* VIr₂ (I4₁/amd): v2-sregTM calculated bandgap 0.00 eV
* Sc₄Pd₄SnPb (P4/m): rVV10 DOS within ~0.4 eV of EF 0.537 states/eV per atom
* Ti₅ZnAl₂ (C2/m), Sn at the Al position, sublattice concentration 1/8: vdW-DF2 (remark: doubtful: it includes the strain energy of another functional's geometry) substitution energy 1.09 eV
* SnGe5Si8 (R3m), neutral Sn-on-Ge antisite (site 1 of 5), 42-atom cell, from the pure elements: DFT-PBEsol E_f 0.41 eV